* bare C54-TiSi2(001), surface Ti atom (bonded to 8 Si, and to C of the adsorbate; level with the adsorbate-free surface's top heavy atom) beside reacted SiHMe3 (split into C3H9Si (on Si and Ti) and H (on Si and Ti)), coverage 0.64 per nm²: PBEsol ΔSCF on r2SCAN+rVV10 geometries (remark: its lab check passed, but had no case like this; the thin slab distorts; the surface is metastable, as it has a lower form; its calibration, in a metal, may not carry over; other products may be lower) Ti 2p3/2 core-level binding energy relative to E_F (calibrated against one experimental peak) 453.91 eV
* clean TiN(100), surface Ti atom (bonded to 5 N, and to N of the adsorbate; 0.2 Å above the adsorbate-free surface's top heavy atom) beside intact adsorbed NH2, areal coverage of 0.86 per square nanometer: r2SCAN ΔSCF on r2SCAN+rVV10 geometries (remark: its lab check passed, but had no case like this; its calibration, in a metal, may not carry over) Ti 2p3/2 core-level binding energy relative to E_F (calibrated against one experimental peak) 455.38 eV